First-principles data

*CH₃CH₂OH → *CH₃CHOH + *H on (CH₃)₃CN*-precovered Mo(110), 2.9 (CH₃)₃CN* nm⁻² (surface cell area 1.75 nm²) was studied in harmonic transition-state theory on RPBE//rev-vdW-DF2 (remark: any barrier to entering the layer is left out), where its decadic logarithm of the reactive sticking coefficient at 300 °C in the absence of blocking by the layer equals -18.1.